| formula | space group | system | theory | result |
|---|---|---|---|---|
| La2Co3RuGe4 | C222, No. 21 | Rh substituting for Co (site 2 of 3), site fraction 1/9 | DFT (r2SCAN) | electronic density of states near the Fermi level (within about 0.4 eV) 0.560 states/eV per atom; spin polarization P close to the Fermi level 9.59 %; largest atomic spin magnetic moment 0.946 Bohr magnetons |
| Zr2InSn | P4/mmm, No. 123 | Cd substituting for In, site fraction 1/8 | hybrid DFT (HSE06) | electronic density of states near the Fermi level (within about 0.4 eV) 0.430 states/eV per atom |
| Zr4TaNb3N8 | Amm2 | - | SOGGA | electronic density of states near the Fermi level (within about 0.4 eV) 0.396 states/eV per atom |
| Mg3ScZn8 | P3m1, No. 156 | neutral Zn vacancy (site 1 of 4), cell size N_atoms = 36 | DFT-PBEsol | electronic density of states near the Fermi level (within about 0.4 eV) 0.357 states/eV per atom |